{"compound": "Ta₅W₃", "space_group": "#155", "system": "+2% uniaxial strain parallel to [0001]", "method": "DFT (PBEsol)", "density of states within about 0.2 eV of the Fermi level [states/eV per atom]": 1.090, "energy relative to the unstrained cell [meV/atom]": 2.556, "uniaxial stress, positive in tension [GPa]": 2.405}